Calculated properties

a-HfO$_2$ and a-SiO$_2$ between two TiN(001) electrodes (+1.7 O/nm²), O atom (bonded to 1 H at 0.99 Å, 1 Si at 1.67 Å and 1 Ti at 2.19 Å; bonded to the added H; 2.1 Å into the amorphous SiO2 from the electrode's outer plane) at interstitial H (2.3 Å into the amorphous SiO2 from the electrode's outer plane) in a stack
functional: LAK ΔSCF on r²SCAN geometries
remark: atoms' shifts narrowly missed their lab check; one small model of the interface; the oxide's binding energies are probably too high
O 1s binding energy relative to the Fermi level, calibrated to one measured line: 533.42 eV

RuAl with an amorphous structure, from a melt-quench simulation
functional: GGA-PBEsol
remark: one sample is partly crystalline; a learned potential made the glass
shortest d(Al–Al): 2.48 Å
Al–Ru distance of closest approach: 2.36 Å
shortest d(Ru–Ru): 2.31 Å

monoclinic HfO$_2$, Nb$_{\mathrm{Hf}}$, in the q = +1 charge state
functional: r²SCAN
separation between niobium and its 7th closest neighboring oxygen atom: 2.23 Å
Nb–O stretching force constant for the 7th nearest O atom: -1.3 eV/Å²

HCHO on the bare NiAl(110) surface, adsorbed without dissociation, 1.08/nm²
functional: r²SCAN+rVV10
remark: this method missed its lab check
E$_{slab}$+ads − E$_{slab}$ − E$_{ads}$,free: -1.36 eV

the gas-phase dissociative electron attachment e⁻ + CF3SF5 → SF5CF2 + F⁻, parent molecule: trifluoromethylsulfur pentafluoride
functional: B2GP-PLYP-D3(BJ)//ωB97X-D3(BJ)
remark: not checked against measurements
thermodynamic threshold energy at 0 K: 1.76 eV

monoclinic Ga$_2$O$_3$, N$_{\mathrm{O}}$, C1-symmetric defect at the 3-fold O site, q = +2
functional: HSE06 at r²SCAN's lattice
N–O bond length at the defect: 1.344 Å

phenol adsorbed on bare W(110), adsorbed without dissociation, 0.88/nm²
functional: r²SCAN+rVV10
remark: this method missed its lab check
E$_{slab}$+ads − E$_{slab}$ − E$_{ads}$,free: -3.15 eV

oxygen-deficient antipolar Pbca HfO$_2$ with cation fractions of 6.25% La and 6.25% Sc compensated by vacancies at 3.12% of the oxygen positions, σ = 0, single SQS configuration, Hf$_{28}$La$_2$Sc$_2$O$_{62}$
functional: LDA
remark: not checked against measurements
energy referenced to the polar Pca21 structure: -11.8 meV per formula unit

monoclinic ZrO2 [P21/c], Hg on Zr's site, net spin 1 μB at charge +1 and 0 μB at charge 0, in a metastable form at charge +1
functional: r²SCAN
remark: such barriers missed their lab check, and real ones can be far lower
electron capture barrier E$_b$ (classical, CCD, initial charge state q = +1): 2.49 eV

S at the Cu Σ11 (113) symmetric tilt GB with [1-10] tilt axis (fcc), substitutional at the most open Cu site, one solute per 0.85 nm²
functional: r²SCAN
remark: this method missed its lab check
energy of the segregated solute minus that of the solute on a substitutional site in bulk Cu: -0.19 eV

Si(111), with one H on each top Si atom, reaction Si-H* + Si2Cl6 → Si-Si(SiCl3)Cl2* + HCl (ligand exchange on a hydrogen-ended surface; SiCl3 = trichlorosilyl), 1.15 nm² cell
functional: r²SCAN+rVV10
ZPVE correction to ΔE‡ referenced to the adsorbed reactants: -0.10 eV
zero-point correction to E$_{TS}$ − E(separated reactants): -0.09 eV
ZPE correction to E$_{ads}$ (before reaction): 0.01 eV
ΔZPVE from isolated reactants to isolated products: -0.05 eV

amorphous SiO$_2$ at 4.1 OH per nm² with surface O-MoO$_2$Br* formed via O-H* + MoO$_2$Br$_2$ → O-MoO$_2$Br* + HBr, H2 adsorbed, cell footprint 1.45 nm²
functional: transition-state theory on HSE06-D3(BJ)//r²SCAN+rVV10
remark: not checked against measurements; one patch of a glass that a learned potential made; the slab has a lower form
E$_a$(molecular desorption, 250 °C) in the Arrhenius rate law: 0.07 eV
log10(k$_{des}$/s⁻¹) for molecular desorption at 150 °C: 12.1
log10(k$_{des}$/s⁻¹) for molecular desorption at 250 °C: 12.3
log10(k$_{des}$/s⁻¹) for molecular desorption at 350 °C: 12.4
log10(k$_{des}$/s⁻¹) for molecular desorption at 450 °C: 12.5

(001) slab in vacuum with 5 cation layers cleaved from bulk α-PbO$_2$-type SnO$_2$ (space group Pbcn), indexed with a = 4.7 Å, b = 5.7 Å, c = 5.2 Å, no adsorbates
functional: PBEsol on r²SCAN+rVV10 geometries
remark: not checked against measurements
surface energy per unit area (mean of both faces): 1.52 J/m2
relative energy with respect to the bulk rutile phase (P42/mnm): 555.1 meV per cation
E$_{bulk}$(parent crystal) − E$_{bulk}$(rutile, P42/mnm): 42.4 meV per cation
absolute value of the vacuum-level discontinuity across the film: 0.00 eV

amorphous form of InGaZnO$_4$, Ga atom (bonded to 5 O; 2.55 Å from the defect) at interstitial H (charge -1; as a hydroxyl; nearest metals Ga at 2.6 Å, Zn at 2.6 Å, Zn at 2.8 Å, In at 2.9 Å and In at 3.1 Å)
functional: LAK on r²SCAN geometries
remark: such values missed their lab check; a learned potential made the glass; metals trap two of the electrons, and in HSE06 such forms are almost never as stable as charge +1
⁷¹Ga quadrupolar coupling constant C_Q: -15.4 MHz

Mo(110) surface with a 1/2 ML (2×1) oxygen overlayer in threefold sites, surface Mo atom (bonded to O and 10 Mo, and to O of the adsorbate; 1.2 Å below the adsorbate-free surface's top heavy atom; one of 2 alike) beside reacted hexafluoroacetylacetone (enol) (split into C5HF6O2 (on Mo) and H (on O)), adsorption density 0.89 nm⁻²
functional: PBEsol ΔSCF on r²SCAN+rVV10 geometries
remark: its lab check passed, but had no case like this; other products may be lower
Mo 3d5/2 binding energy (referenced to the Fermi level, calibrated to one measured line): 228.09 eV
molybdenum 3d5/2 core-electron binding energy shift (ΔCEBE) from the same level in the substrate: 0.20 eV

e + MoBr$_2$(CO) → CO + MoBr$_2$+ + 2e (dissociative ionization, gas phase)
functional: CCSD(T)//ωB97X-D3(BJ)
remark: not checked against measurements
thermodynamic threshold energy at 0 K: 9.45 eV

the asymmetric 52.2° grain boundary (5 -11 3)/(-5 -9 7) (Σ31) in L12 Al3Sc
functional: GGA-PBEsol
remark: not checked against measurements
grain boundary energy: 1.03 J/m2

AlH$_3$F* dissociation to AlH$_2$F* + H* on the RhAl(110) surface exposing both Al and Rh
functional: rev-vdW-DF2
remark: this method missed its lab check
forward activation barrier from the adsorbed reactant: 0.06 eV

zinc blende GaN doped with 25% Sc on the cation sites, σ = 0, single SQS configuration, Ga$_{36}$Sc$_{12}$N$_{48}$
functional: r²SCAN+rVV10
remark: not checked against measurements
energy referenced to the wurtzite polymorph: 51.9 meV per formula unit

gas-phase dissociative electron attachment e⁻ + GaMe(OAc) → GaMe + OAc⁻
functional: r²SCAN-D4//ωB97X-D3(BJ)
remark: not checked against measurements
thermodynamic threshold energy at 0 K: 0.16 eV

amorphous ternary oxide containing gallium and zinc in a mole ratio of 1 to 1, Zn atom (bonded to 4 O at 1.89 to 2.01 Å), sample 2, generated by quenching, no defect introduced
functional: r²SCAN
remark: such values missed their lab check; a learned potential made the glass
⁶⁷Zn quadrupolar coupling constant C_Q: 17.1 MHz
η$_Q$: 0.65

amorphous In-Ga-Zn oxide (In:Ga:Zn = 3:2:1), In atom (neighbours O at 2.14, 2.15, 2.22 and 2.27 Å; H at 1.77 Å; nearest metal Ga at 2.98 Å; 1.77 Å from the defect) at an O vacancy holding one H (charge +1; as H on metal; the missing O was bonded to 2 In and 1 Zn; nearest metals In at 1.9 Å, Zn at 2.3 Å, In at 2.6 Å, Ga at 2.9 Å and Ga at 3.3 Å)
functional: LAK ΔSCF on r²SCAN geometries
remark: not checked against measurements; a learned potential made the glass; includes a lasting rearrangement of the glass; without the cell's charged background, about 0.2 eV higher per unit of positive charge
In 3d BE shift vs. mean In BE of the defect-free film: 0.82 eV

a shorted capacitor of wurtzite AlN (0001) between Mo(110) electrodes, 12 cation planes thick, bcc Mo strained to fit the film, abrupt single-domain model
functional: r²SCAN+rVV10
remark: this method missed its lab check; includes any change in the interface's bonding
electron barrier with polarization pointing away from the electrode minus that with it pointing toward the electrode: -0.65 eV
n-type Schottky barrier shift for P away from the electrode relative to P toward it, rescaled to a thick ferroelectric layer: -0.64 eV
effective screening length λ: -0.021 Å

CaZn$_2$Al$_2$ [No. 139]
functional: PBEsol + Boltzmann transport
remark: the same calculation in r2SCAN missed its lab check
electron mean free path λ along a at 295 K, from the ρλ product and the phonon-limited resistivity: 14.7 nm
c-axis electron mean free path at 295 K, ρλ/ρ$_{ph}$: 12.1 nm
current-weighted electron mean free path along the a axis at 295 K: 15.8 nm
electron mean free path along [001], weighted by contribution to the current, at 295 K: 12.7 nm